formula & case & theory & remark & result \\
\hline
gaseous SiI3N(C(CH3)(NCH3))(CH3) & 10 Pa in 100 Pa of N2 & unimolecular rate theory on r2SCAN-D4//PBE0-D3(BJ) & the same calculation in ωB97M-V missed its lab check on main-group rates; faster routes may be missing & log10 of an upper bound on the total one-step unimolecular decomposition rate in s⁻¹ (100 °C) -17.4; log10 of an upper bound on the total one-step unimolecular decomposition rate in s⁻¹ (200 °C) -10.0; log10 of an upper bound on the total one-step unimolecular decomposition rate in s⁻¹ (300 °C) -5.2; log10 of an upper bound on the total one-step unimolecular decomposition rate in s⁻¹ (400 °C) -1.8; temperature at which an upper bound on the total one-step unimolecular decomposition rate reaches 0.01 s⁻¹ 395 °C \\
a Ga dangling bond (backed by two As and one O) near the interface of Al2O3 on cation-terminated In0.5Ga0.5As(001) & 0.5 Å into the In0.5Ga0.5As from interface 2, the lower cation-terminated (001) face of In0.5Ga0.5As against Al2O3, total charge 0, reaction: Ga-H + H′2 → Ga-H′ + HH′ & HSE06 + transition-state theory with a kT/h prefactor & one path at one site in one model; the reactants have a lower arrangement; not checked against measurements & log10 of the zero-point-corrected forward rate per second (at 125 °C) 9.8; log10 of the zero-point-corrected forward rate per second (at 400 °C) 11.3 \\